Computed values

Within PW91, Pb4Se3S (Pm-3m) (remark: doubtful: it includes the strain energy of another functional's geometry) is found to have a mixing energy relative to PbSe and PbS in the Fm3̄m structure of 9.165 meV per atom.